When AsGa₄N₃ (space group P3m1) is calculated with r2SCAN, the density is 5.934 g/cm³, the average distance from each atom to its closest neighbor is 2.010 angstrom, the cell parameter a is 3.366 angstrom, the lattice constant c is 11.29 angstrom and the As-site bond length averaged over the 4 nearest neighbours is 2.343 angstrom.

When TiPBr (space group P-6m2) (-1.5% biaxial strain in the (0001) plane) is calculated with vdW-DF2 (remark: without LO-TO splitting), the highest Γ-point phonon frequency is 410 cm-1.

We ran PBE on CdGaInO₄ (space group R3m) and found that its cell parameter a is 3.431 angstrom, its lattice constant c is 27.43 angstrom, its density is 6.429 g/cm³, its average distance from each atom to its closest neighbor is 2.067 angstrom, its minimum first-shell distance around O is 1.950 angstrom and its largest O–ligand distance in the first coordination shell is 2.260 angstrom.

When Si2GeSn (space group P3m1) (+3% biaxial strain in the (0001) plane) is calculated with GFN1-xTB (tight binding), the frequency of the lowest Γ-point optical mode (negative values denote imaginary frequencies) is 43.04 cm-1.

When Ge₃Si₇Sn₄ (space group R3m) (under an applied pressure of 3 GPa) is calculated with PBEsol, the electronic density of states near the Fermi level (within about 0.4 eV) is 0.139 states/eV per atom.

When paraelectric LiNbO₃ (biaxially strained by +1.5% in the (0001) plane) is calculated with PBE, the strain energy is 3.582 meV atom⁻¹ and the mean in-plane stress σ_∥ (positive = tensile) is 3.763 GPa.

We ran MACE-MPA-0 (machine-learned potential) on CoCuNb₂ (space group P4/mmm) (uniaxially strained by -3% along [110], zero transverse strain) and found that its strain energy is 8.619 meV atom⁻¹ and its uniaxial tensile stress (negative in compression) is -6.443 GPa.

When NiAs-type MoN (biaxially strained by +1% in the (0001) plane) is calculated with PBEsol, the cell parameter a is 2.861 angstrom, the lattice constant c is 5.607 angstrom, the density is 9.188 g/cm³, the average distance from each atom to its closest neighbor is 2.166 angstrom, the minimum first-shell distance around Mo is 2.166 angstrom and the largest Mo–ligand distance in the first coordination shell is 2.166 angstrom. Experimentally, unstrained MoN (hexagonal) has a density of 9.2 g/cm³ (298 K).

We ran r2SCAN+rVV10 on SbB3N4 (space group P-6m2) (on the lattice of AlB3N4) (remark: doubtful) and found that its electronic density of states near the Fermi level (within about 0.2 eV) is 0.122 states/eV per atom.

When AlAs₃Ga₂ (space group I4̄m2) (biaxially strained by +1% in the (001) plane) is calculated with PBE, the volume is 23.9 Å3/atom.

We ran PBE+D3(BJ) on MoTe₄W (space group P2₁/m) (+3.6% uniaxial deformation along [100]) (remark: doubtful: the average over energy may be far from the value at the Fermi level itself, and can even change the other way) and found that its electronic density of states near the Fermi level (within about 0.4 eV) is 0.377 states/eV per atom.

When GeO₈Zr₃ (space group Immm) is calculated with SevenNet-l3i5 (machine-learned potential), the bulk modulus B is 193 GPa.

When 15R-SZn is calculated with HSE06, the calculated E_g^dir is 3.428 eV. Experiment gives SZn (β, zincblende, F-43m) a band gap of 3.84 eV.

We ran r2SCAN+D3(BJ) on Ag₂AuSn (space group P3m1) (biaxially strained by +0.5% in the (0001) plane) and found that its average Fermi velocity is 11.14 10⁵ m/s.

When SSeZn₂ (space group R3m) is calculated with HSE06@PBE, the calculated energy gap is 2.58 eV.

We ran PBE on Al₆As₃P₂Sb (space group Cm) (-0.8% uniaxial deformation along [001]) and found that its average electron effective mass is 0.18 m_e.

We ran EAM (force field) on Ag₃Cu₁₁Ni₂ (space group P3m1) and found that its second-order elastic constant C44 is 23.02 GPa.

We ran PET-OMAD-S (machine-learned potential) on Mo₃TaTi₂ (space group Cmmm) (biaxially strained by +2% in the (001) plane) and found that its volume is 16.0 Å3/atom.

When a two-dimensional crystal of S₃SeW₂ (uniaxially strained by +0.5% along a shortest lattice vector) is calculated with r2SCAN, the calculated E_g^dir is 1.959 eV.

When TiZr₂ (space group P6₃/mmc) is calculated with LDA (remark: doubtful), the volume is 20.0 Å3/atom.

We ran PBEsol on In2GaP2As (space group P3m1) and found that its second-order elastic constant C44 is 29.40 GPa, its Poisson's ratio (Hill) is 0.283, its empirical Vickers hardness estimate is 5.027 GPa, its longitudinal acoustic velocity (polycrystalline average) is 4.728 km s⁻¹, its S-wave velocity of the polycrystalline material is 2.599 km s⁻¹ and its Debye temperature from elastic constants is 297.0 K.

When Ba3Si (space group P63/mcm) is calculated with PBE+D3(BJ), the electronic density of states near the Fermi level (within about 0.2 eV) is 1.529 states/eV per atom, the Voigt–Reuss–Hill shear modulus is 3.94 GPa, the Young's modulus E in the Hill approximation is 10.08 GPa, the second-order elastic constant C11 is 13.95 GPa, the second-order elastic constant C12 is 4.78 GPa and the second-order elastic constant C13 is 4.73 GPa.

When SnSiO4 (space group I-4) is calculated with PBE, the Voigt–Reuss–Hill shear modulus is 14.08 GPa, the Young's modulus E in the Hill approximation is 34.56 GPa, the second-order elastic constant C11 is 48.00 GPa, the second-order elastic constant C12 is -4.90 GPa and the second-order elastic constant C13 is 17.20 GPa.

We ran SevenNet-l3i5 (machine-learned potential) on Cd₃MgO₈Sn₂ (space group Pm) ((100) biaxial strain, ε_∥ = +2%, ε_⊥ = 0) and found that its strain energy is 8.869 meV atom⁻¹ and its mean in-plane stress σ_∥ (positive = tensile) is 5.240 GPa.